Computed values

r²SCAN gives Zn on B's site in TiB2 (space group P6/mmm) (remark: not checked against measurements; may not be converged with the cell's size) a dissolution energy of Zn with elemental bulk Zn and B as reference states of 4.06 eV. r²SCAN predicts that an O vacancy near the interface of amorphous ZrO2 on amorphous SiO2 (2.7 Å into the amorphous SiO2 from interface 2, at a site bonded to 2 Si) (remark: one site in one model; not converged with the cell's size; the same calculation in HSE06 missed its lab check) has a thermodynamic charge-state transition energy (+2/0) measured from the valence band top of amorphous ZrO2 of 2.16 eV. PBEsol predicts that gallium and lanthanum co-doped zinc blende AlN, 12.5 at.% Ga and 12.5 at.% La on the cation sublattice (fully relaxed Al36Ga6La6N48 supercell, one special quasi-random structure) (remark: not checked against measurements) has a lattice parameter a of 4.530 Å. HSE06 on r²SCAN geometries gives 3C-SiC:O (F-43m, [O] = 1.5×10²¹ cm⁻³, 3.12% of Si sites) (periodic doping, neutral dopants in a C2v configuration, cell held at the pristine r2SCAN size and shape, no spin-orbit interaction) (remark: not checked against measurements) a total magnetization per dopant atom of 2 μB, an on-site magnetic moment of oxygen of 0.12 μB and a magnetic moment on the atoms neighboring O of 0.78 μB. HSE06 gives a Ga dangling bond with three N back-bonds plus an added Cl atom near the interface between SiO2 and the polar faces of Al0.25Ga0.75N (in Al0.25Ga0.75N, 0.6 Å from the metal-polar Al0.25Ga0.75N(0001)/SiO2 interface (no. 1)) (remark: one site in one model; the site was built around H, so may be tight; a lower structure may be missing; the passivant doesn't stay bonded at the defect; the defect moves or rebonds away from this site; not checked against measurements) a dissociation energy for release of a free Cl atom, defect charge q = 0 in both initial and final states of 3.69 eV, a binding energy of Cl in the p-type limit (EF at the Al0.25Ga0.75N VBM, free-atom reference, positive if bound) of 0.61 eV, a Cl binding energy Eb (free-atom reference, positive if bound, EF at Al0.25Ga0.75N midgap) of 2.47 eV and a Cl binding energy relative to the gas-phase atom (positive when bound, electron chemical potential at the Al0.25Ga0.75N CBM) of 3.69 eV. r²SCAN+rVV10 gives the band of the antisymmetric Hf-Cl stretch of Cl bonded to Hf (mixed with the torsion of OH bonded to Si; one mode per cell) at the reacting site before the step O-HfCl3* + H → O-HfCl2* + HCl (earlier: HfCl4 binds at O-H and loses Cl as HCl) on α-cristobalite SiO2(101) slab bearing 4.9 single silanols (≡Si-OH) per square nanometer of surface (lateral cell size 1.6 nm²) (remark: not checked against measurements; less sure, as it couples to atoms that were held) an IR intensity per cell from the dynamic dipole normal to the surface of 6.2 km/mol. rev-vdW-DF2 predicts that SiH4 adsorbed on Si-terminated NiSi2(111) precovered with 13.0 Ni per nm² (1.15 nm² cell) (remark: this method missed its lab check on clean surfaces; it binds differently on the clean surface) has an adsorption energy penalty vs. the clean surface (positive = weaker binding) of -1.33 eV. DD-PBE0 on HSE06 geometries gives a defect pair of interstitial O and Ga-site Ge (O(i)–Ge(Ga)) in β-gallium oxide (space group C2/m) (charge 0, spin 1/2, on the Ga site with 4 O at a mean 1.84 Å, about C1 symmetry, nucleus: Ge with 5 O at 1.79 to 1.88 Å, part of the defect, 1.88 Å from the atom with the most spin) (remark: this charge is never the stable one) a ⁷³Ge quadrupolar coupling constant of -23.4 MHz and a Voronoi spin population of the atom of -0.002 electrons.